Simulation summary

We ran HISS on a regular C-C bond with added H and OH near the interface of SiO2 on the polar faces of 4H-SiC (model 4) (1.1 Å inside 4H-SiC from interface 1, SiO₂/4H-SiC on the (0001) Si face) (remark: one site in one model; a lower structure may be missing; the defect moves or rebonds away from this site; a nearby site is lower; a lower state of another sort isn't counted; not checked against measurements) and found that its binding energy (positive if bound) relative to a free H atom and a free OH radical (Fermi level at mid-gap of 4H-SiC) is 3.21 eV.